Computed values

Li3TaO4 (space group I-43m) / AM05 / average electron effective mass: 1.29 m_e
trigonal Hf3S5Te (space group P31m), two-dimensional (2D) nanosheet, 2-layer stack / r2SCAN+D3(BJ) / average electron effective mass: 0.45 m_e
monoclinic Bi4Sb2Se9 (space group C2/m) / rev-vdW-DF2 (remark: doubtful: the gap is so narrow that the bands may be inverted) / average electron effective mass: 0.11 m_e
tetragonal K2Cu2SiC3 (space group I4mm) / v2-sregTM / average electron effective mass: 0.48 m_e
rhombohedral Lu3InS6 (space group R-3) / PBEsol / average electron effective mass: 0.69 m_e
rhombohedral CoI3 (space group R-3), two-dimensional (2D) nanosheet, 2-layer stack / r2SCAN+rVV10 (remark: doubtful) / average electron effective mass: 6.81 m_e
orthorhombic PtOF2 (space group Pca21), two-dimensional (2D) nanosheet, 1 ML / GAM / average electron effective mass: 1.95 m_e
orthorhombic CdMg2ZnTe4 (space group Pmm2) / r²SCAN / average electron effective mass: 0.16 m_e
rhombohedral Mg2Cd2S3Te (space group R3m) / r2SCAN+rVV10 / average electron effective mass: 0.20 m_e
orthorhombic CdSiAsP (space group I212121) / r2SCAN+D4 / average electron effective mass: 0.29 m_e
monoclinic Y6SiC2I6 (space group C2/m) / r2SCAN+D3(BJ) (remark: doubtful) / average electron effective mass: 0.50 m_e
La4AlGa3O12 (space group P-1) / HISS / average electron effective mass: 0.80 m_e
trigonal Ba2NiF6 (space group P-3m1) / r2SCAN+rVV10 (remark: doubtful) / average electron effective mass: 4.96 m_e
tetragonal HfZr2SnO8 (space group P-42m) / WC / average electron effective mass: 1.01 m_e
monoclinic Ag2MnCr2S6 (space group C2/m) / r²SCAN / average electron effective mass: 0.72 m_e
rhombohedral BaBi2B2O7 (space group R32) / HSE06 / average electron effective mass: 0.58 m_e
rhombohedral CsClF6 (space group R-3m) / PBEsol+D3 (remark: doubtful) / average electron effective mass: 2.27 m_e
monoclinic In2Po5 (space group C2/m), two-dimensional (2D) nanosheet, 1 ML / rVV10 / average electron effective mass: 0.10 m_e
monoclinic Ag2In2TeS3 (space group C2) / r²SCAN / average electron effective mass: 0.11 m_e
Cs4F3Br (space group Pmmm) / HSE06 / average electron effective mass: 0.43 m_e
tetragonal Cs5AgBr4 (space group I4/mmm) / TM / average electron effective mass: 0.45 m_e
monoclinic CdPSe2S (space group C2/m), two-dimensional (2D) nanosheet, 1 ML / LDA+SOC / average electron effective mass: 0.20 m_e
Sr5CaSe6 (space group P-62m) / PBEsol / average electron effective mass: 0.50 m_e
USb2O6 (space group C2/m), sheet, 2 layers / rVV10 (remark: doubtful) / average electron effective mass: 5.15 m_e
triclinic SnGe2SiTe5S3 (space group P1) / PBEsol / average electron effective mass: 0.67 m_e
In4Te3S (space group Fmm2) / r2SCAN-L (remark: doubtful: the gap is so narrow that the bands may be inverted) / average electron effective mass: 0.57 m_e
monoclinic CsRbNa2Zn2S4 (space group C2) / r²SCAN / average electron effective mass: 0.29 m_e
rhombohedral Ba4Cd4P4BrCl3 (space group R3m) / r2SCAN+D3(BJ) / average electron effective mass: 0.20 m_e
cubic MnTiF6 (space group Fm-3m) / PBEsol (remark: doubtful) / average electron effective mass: 2.51 m_e
orthorhombic Mg2ZnCdS3Se (space group Amm2) / PBEsol / average electron effective mass: 0.19 m_e
triclinic Y3CuO6 (space group P-1) / PBEsol+U / average electron effective mass: 1.91 m_e
Ba2Cd2Se3SO16 (space group P1) / r²SCAN / average electron effective mass: 0.52 m_e